Simulation summary

| Crystal | Case | Functional | Remark | Minimum eigenvalue of the total (electronic + ionic) dielectric tensor | Principal static dielectric constant ε_2 (ε_1 ≤ ε_2 ≤ ε_3) | ε_static (largest eigenvalue) |
|---|---|---|---|---|---|---|
| rock-salt CaO supercell with 8 of its 16 Ca atoms replaced by Be | 1 SQS cell, unstressed, sp. gr. P1, a_pc ≤ b_pc ≤ c_pc, monodomain, 0 K, const. strain | PBEsol | the same calculation in r2SCAN+rVV10 missed its lab check; the rock-salt cell is probably only metastable; the rock-salt cell is partly reconstructed | 8.79 | 10.6 | 12.7 |